DFT results

According to DFT-PBE, orthorhombic Fe2PtPd (No. 25) has a density of states within about 0.4 eV of the Fermi level of 0.799 states/eV per atom, a spin polarisation near the Fermi level of -46.07 % and a largest spin moment on one atom of 2.953 μB.
According to DFT-PBEsol, orthorhombic Sn5ZnP2BiAs (No. 38) has a theoretical band gap of 0.00 eV.